Calculated properties

According to r2SCAN ΔSCF on r2SCAN+rVV10 geometries, an Al atom (in C2H6Al; bonded to 2 C, and to 2 N of the surface) of the adsorbed product of the step N-H* + AlMe3 → N-AlMe2* + CH4 on AlN (10-10) face with all top aluminum sites singly occupied by NH2 and all top nitrogen sites singly occupied by hydrogen (1.08 nm⁻² coverage) (remark: its lab check passed, but had no case like this; the product may have lower forms) has an Al 2p3/2 binding energy shift relative to the substrate peak of -0.24 eV, a ΔBE_initial(Al 2p3/2) vs. substrate peak of -0.55 eV and a ΔBE_final(Al 2p3/2) vs. substrate peak of 0.31 eV.
At the r2SCAN ΔSCF on r2SCAN+rVV10 geometries level, a surface Al atom (bonded to 5 O, and to O of the adsorbate; 1.9 Å below the adsorbate-free surface's top heavy atom) beside intact adsorbed tBuOH on amorphous Al2O3 with 7.2 OH per nm² (coverage 0.90 per nm²) (remark: one small patch, and a learned potential made the glass; the surface is metastable, as it has a lower form) shows an Al 2p3/2 binding energy shift relative to the substrate peak of 0.79 eV, a ΔBE_initial(Al 2p3/2) vs. substrate peak of 0.66 eV and a ΔBE_final(Al 2p3/2) vs. substrate peak of 0.13 eV.
According to r2SCAN ΔSCF on r2SCAN+rVV10 geometries, a surface Al atom (bonded to 6 Ru and Al, and to F of the adsorbate; 0.1 Å above the adsorbate-free surface's top heavy atom) beside reacted WF6 (split into F4W (on Al and Ru) and 2 × F (on Al and Ru)) on bare RuAl(110) (coverage 1.00 per nm²) (remark: its lab check passed, but had no case like this; other products may be lower) has an Al 2p3/2 binding energy shift relative to the substrate peak of 0.83 eV, a ΔBE_initial(Al 2p3/2) vs. substrate peak of 0.91 eV and a ΔBE_final(Al 2p3/2) vs. substrate peak of -0.08 eV.
According to r2SCAN ΔSCF on r2SCAN+rVV10 geometries, a surface Al atom (bonded to 6 Ni and 4 Al, and to W of the adsorbate; 0.1 Å above the adsorbate-free surface's top heavy atom) beside reacted W(CO)6 (split into C5O5W (on Al and Ni) and CO (on Ni)) on bare NiAl(110) surface (1.08 nm⁻² coverage) (remark: its lab check passed, but had no case like this; other products may be lower) has an Al 2p3/2 binding energy shift relative to the substrate peak of -0.05 eV, a ΔBE_initial(Al 2p3/2) vs. substrate peak of 0.10 eV and a ΔBE_final(Al 2p3/2) vs. substrate peak of -0.15 eV.